{"compound": "Li2TiWO6", "space_group": "P4/m, #83", "system": "using the Li2SnWO6 cell parameters", "method": "DFT (PBEsol)", "remark": "doubtful", "conduction-band effective mass [m_e]": 0.48}
{"compound": "CoMnFeO4", "space_group": "C2/c, #15", "method": "PBE+U", "formation energy [eV atom⁻¹]": -1.73}
{"compound": "ZrSiC2", "space_group": "P63mc", "method": "DFT (PBE)", "hole effective mass mh* harmonically averaged over directions [m_e]": 0.692}
{"compound": "RuRh", "space_group": "C2, #5", "system": "biaxial ε∥ = +0.5%, (010) plane", "method": "DFT-LDA", "theoretical band-gap energy [eV]": 0.00}
{"compound": "Ag2Ga2SSe3", "space_group": "P3m1, #156", "method": "PBE+D4", "N(E) within ~0.2 eV of EF [states/eV per atom]": 0.406}
{"compound": "Ti5C2N3", "space_group": "R-3m, #166", "method": "GFN1-xTB (tight binding)", "mean atomic volume [Å3/atom]": 9.5}
{"compound": "Zr2SiAs", "space_group": "Pmn21", "method": "TPSS", "N(E) within ~0.2 eV of EF [states/eV per atom]": 0.430}
{"compound": "GeSSe", "system": "nanosheet, ε_biax = -2% in plane", "method": "DFT (PBEsol)", "energy relative to the unstrained structure [meV/atom]": 9.327, "average in-plane stress (tensile positive) [N/m]": -2.251}